Compound, Symmetry, System, Method, Remark, Result
RhCl(CO)2 + H → Rh(CO)2 + HCl reaction with all species adsorbed on Rh(100), -, -, harmonic transition-state theory on RPBE//rev-vdW-DF2, "close to its periodic image, so may depend on the cell's size; the path's real top is probably higher; only an estimate, as no saddle converged; a reactant or product has no intact minimum", "log10 of the forward rate constant in s⁻¹ (200 °C, per site at unit coverages) -1.0; log10 of the forward rate constant in s⁻¹ (300 °C, per site at unit coverages) 1.7; log10 of the forward rate constant in s⁻¹ (400 °C, per site at unit coverages) 3.6"
an extra Ag atom in amorphous SiOCN with 11% H, -, "charge 0, mean over cells", DD-PBE0 on r²SCAN geometries, not checked against measurements; the glass is a bond-switching model, barrier to migrate 10 Å from its lowest site 1.15 eV
isolated Mo atom dissolved in low-density a-SiO2, -, "total cell charge +2, mean over cells of the lowest-energy site", r2SCAN, this method missed its lab check; the glass is a bond-switching model, distance from Mo to its nearest atom 2.17 Å
h-boron nitride, "P63/mmc, #194", "Be-for-B substitution neighboring a C-for-B substitution (Be_B–C_B), at the measured lattice, charge -1, spin 1/2, about Cs symmetry, nucleus: B with 3 N at 1.40 to 1.48 Å, 2.54 Å from the atom with the most spin", DD-PBE0 on HSE06 geometries, -, isotropic ¹¹B hyperfine coupling a 3.16 MHz; axial ¹¹B hyperfine coupling b (A∥ = a + 2b) 2.21 MHz; quadrupole coupling eQVzz/h of ¹¹B 3.39 MHz; net spin on the atom (in its Voronoi cell) 0.039 electrons
one adsorbed hafnium atom at a step with a triangular microfacet (B type) on the (111) surface of silver, -, -, PBEsol, "the adatom is metastable, as it's lower once it enters or rearranges the surface", energy at the step's foot relative to the terrace -1.069 eV
"aqueous oxidation of the Si-Si bond of Si(OH)-Si at a corner of a ten-atom cage cut from silicon and capped with H, as on a (111) face (a cluster model of silicon) by H2SO5", -, "3 extra waters included explicitly, relative to the preassociated etchant at 1 M, multistep oxidation path", LC-ωPBE-D3(BJ)/SMD//B3LYP-D4, this method missed its lab check; the change with temperature is unreliable, "log10 of the Eyring rate per bond in s⁻¹ (80 °C, 1 mol/L of preassociated etchant) -4.7; log10 of the Eyring rate per bond in s⁻¹ (130 °C, 1 mol/L of preassociated etchant) -3.7"
NbSi2, P6222, "W migration by the vacancy mechanism, on Nb's site, paired with a vacancy of Nb, rich limits set by the pure elements or spontaneous vacancies, ignoring other compounds", r2SCAN, this method missed its lab check; diffusion in real samples may be far faster, activation energy of diffusion with equilibrium vacancies (Nb-rich) 9.22 eV; activation energy of diffusion with equilibrium vacancies (Si-rich) 7.62 eV
amorphous In-Ga-Zn oxide (In:Ga:Zn = 3:2:1), -, "O atom (bonded to 1 In and 2 Ga; 3.09 Å from the defect) at an O vacancy (charge 0; the missing O was bonded to 1 In, 1 Ga and 1 Zn; nearest metals Zn at 1.6 Å, Ga at 1.6 Å, In at 2.2 Å, Ga at 3.2 Å and Ga at 3.7 Å)", HSE06 on r²SCAN geometries, such values missed their lab check; a learned potential made the glass, quadrupole coupling C_Q of ¹⁷O 5.12 MHz